Computed values

When a 6-atom Sb cluster on Al(111) (lowest heaped or upright form) is calculated with r²SCAN+rVV10, the shortest Sb-Sb bond length in the cluster is 2.84 angstrom, the minimum distance to surface Al atoms is 2.72 angstrom, the m<sub>s</sub> of the cluster (Hirshfeld, net) is 0.0 μ_B and the binding energy of the cluster to the surface, relative to the free cluster in the same frozen geometry (positive if bound) is 9.17 eV.